{"compound": "MnAl2SeS3", "space_group": "P1", "method": "r²SCAN", "modulus of rigidity [GPa]": 23.4, "modulus of elasticity [GPa]": 59.6, "Poisson's ratio ν": 0.27, "mass per unit volume [g cm⁻³]": 2.98, "inverse volume compressibility [GPa]": 43.3, "Ranganathan–Ostoja-Starzewski anisotropy index": 1.2}
{"compound": "SnSbF5", "space_group": "Pbcm", "method": "r2SCAN+rVV10", "modulus of rigidity [GPa]": 14.1, "modulus of elasticity [GPa]": 36.0, "Poisson's ratio ν": 0.27, "mass per unit volume [g cm⁻³]": 5.02, "inverse volume compressibility [GPa]": 25.9, "Ranganathan–Ostoja-Starzewski anisotropy index": 1.1}
{"compound": "Y6Ca2BaO12", "space_group": "P-6", "method": "r²SCAN", "modulus of rigidity [GPa]": 65.5, "modulus of elasticity [GPa]": 168, "Poisson's ratio ν": 0.28, "mass per unit volume [g cm⁻³]": 5.14, "inverse volume compressibility [GPa]": 125, "Ranganathan–Ostoja-Starzewski anisotropy index": 0.18}
{"compound": "TlPt5As", "space_group": "P4/mmm", "method": "r²SCAN", "modulus of rigidity [GPa]": 53.3, "modulus of elasticity [GPa]": 147, "Poisson's ratio ν": 0.38, "mass per unit volume [g cm⁻³]": 17.8, "inverse volume compressibility [GPa]": 201, "Ranganathan–Ostoja-Starzewski anisotropy index": 0.71}